Computed values

In4AlN2As3 [Cm, no. 8] was studied in r2SCAN meta-GGA, where its ΔEf equals -0.15 eV atom⁻¹. GaAl2Te3 [C2/m, no. 12] was studied in SevenNet-0+D3(BJ) (machine-learned potential), where its ΔEf equals -0.31 eV atom⁻¹. Sc2InO [R-3m] was studied in DFT (PBEsol), where its ΔEf equals -1.78 eV atom⁻¹. Within MS-PBEl, Sr6TaO8 [Fm-3m, no. 225] is found to have a ΔEf of -2.69 eV atom⁻¹. NbRu5PtAl5 [I-4m2, no. 119] was studied in SevenNet-l3i5 (machine-learned potential), where its ΔEf equals -0.75 eV atom⁻¹. Co5PdGe3 [Amm2, no. 38] was studied in r2SCAN meta-GGA (remark: doubtful), where its ΔEf equals -0.05 eV atom⁻¹. Within GAM, BiFeO3 [R3c, no. 161] (remark: not the ground state; doubtful) is found to have a ΔEf of -1.07 eV atom⁻¹. Within r2SCAN meta-GGA, HfTiFe3Sb2 [R3m, no. 160] is found to have a ΔEf of -0.23 eV atom⁻¹.